Crystal	System	Functional	Remark	log10 of the ratio of the uptake rate on Ru(0001) to that on SiOCH at 150 °C	log10 of the ratio of the uptake rate on Ru(0001) to that on SiOCH at 250 °C	log10 of the ratio of the uptake rate on Ru(0001) to that on SiOCH at 350 °C
clean Ru(0001) vs. SiOCH modelled as methylated a-SiO₂ with 2.8 Si-CH₃/nm² and 1.4 OH/nm²	initial uptake of RuO4 after the inhibitor acetylacetone (enol) (100 Pa; a layer with a one-molecule gap in each cell wherever it stays), precursor pressure of 10 Pa	transition-state theory on r2SCAN+rVV10 (no better than guessing on published processes)	this method missed its lab check on sticking probabilities; first steps on ideal surfaces, not a film's selectivity; one patch of a glass that a learned potential made; the slab may have a lower form; this approach missed its lab check on selectivity; uptake on Ru(0001) may be too high; uptake on SiOCH may be too low	13.2	11.5	10.2